Calculated properties

We ran HSE06 hybrid DFT on In₂Se (Fmm2) (at 1.5 GPa) and found that its calculated electronic band gap is 0.00 eV. We ran r2SCAN meta-GGA on Ti3GaN2 (P63/mmc) and found that its calculated electronic band gap is 0.00 eV.